ordered Mg0.25Cd0.75O [Pmmm] by PBEsol => cell volume per atom 12 Å³ per atom
TiSnPtSe6 [P312] by vdW-DF2 => cell volume per atom 27 Å³ per atom
Ta12RhAuSb2 [Pmm2] by HSE06 => cell volume per atom 18 Å³ per atom
Ba2Ag2Al2GaSn3 [C2] by PBEsol => cell volume per atom 25 Å³ per atom